According to PBEsol, Li2Rb2TeSe (Imma) (+2% uniaxial strain along [001]) (remark: without LO-TO splitting) has a top zone-centre optical mode of 341 1/cm. At the r2SCAN level, the Mg-Ag-Sn compound Mg6AgSn (P4/mmm) (on the lattice of Mg6InSn) shows an average nearest-neighbour interatomic distance of 3.104 Å and a mean distance d_avg of the 12 nearest atoms from the Ag site of 3.109 Å. According to PBEsol, Ca2Co4B4ON (Cmmm) has a density of states within about 0.4 eV of the Fermi energy of 0.528 states/eV per atom, an isotropic shear modulus μ (Hill approximation) of 96.89 GPa, a Hill-averaged Young's modulus of 250.0 GPa, an ω_max(Γ) of the simulation cell of 1202 1/cm, an enthalpy of mixing ΔH_mix from the I4/mmm end members CaCo2B2N and CaCo2B2O of -6.046 meV per atom and a VRH Poisson's ratio of 0.290. At the GW (G0W0 from PBEsol) level, ScIn2AlN4 (R3m) (-1% biaxial strain in the (0001) plane) shows a calculated VBM–CBM gap of 2.54 eV.